HSE06 predicts that B_Si–C_O in quartz (SiO₂) (#154) (charge 0, spin 1/2, about C1 symmetry, nucleus: Si with 3 O at 1.62 to 1.63 Å and 1 C at 1.85 Å, 1.85 Å from the atom with the most spin) (remark: the isotropic part lacks core polarization) has an isotropic ²⁹Si hyperfine coupling a of 55.4 MHz and an axial ²⁹Si hyperfine coupling b (A∥ = a + 2b) of -3.33 MHz.

DD-PBE0 on HSE06 geometries predicts that Sb on Si's site next to interstitial N in diamond cubic Si (Fd-3m) (charge +1, spin 1/2, about Cs symmetry, nucleus: Si with 3 Si at 2.34 to 2.36 Å and 1 Sb at 2.66 Å, 5.89 Å from the atom with the most spin) (remark: sensitive to the k-mesh; the isotropic part lacks core polarization) has an isotropic ²⁹Si hyperfine coupling a of -71.9 MHz and an axial ²⁹Si hyperfine coupling b (A∥ = a + 2b) of -12.3 MHz.